[rev-vdW-DF2] CH3NCH2* → CH3NCH* + H* on Mo(110): breaking C-H bond distance at the TS = 1.55 Å, ν_imag of the transition state (magnitude, slab frozen) = 875 1/cm, net atomic Bader charges summed over the adsorbate in the transition state = -1.02 e, ZPE correction to Ea,fwd = -0.12 eV